DFT results

[r²SCAN] monolayer of SnS-type PbSnS2 whose upper sublayer holds Sn and S and whose lower sublayer holds Pb and S, uniform P reversal, clamped lattice (remark: not checked against measurements): switching barrier = 42.17 meV per 4-atom cell